Simulation summary

* h-BN in P63/mmc, Al on B's site next to Be on B's site, at the measured lattice, charge +1, spin 1, about C1 symmetry, nucleus: Be with 3 N at 1.55 to 1.58 Å, part of the defect, 1.58 Å from the atom with the most spin: HSE06 spin-up minus spin-down p occupation in the atom's PAW sphere -0.005 electrons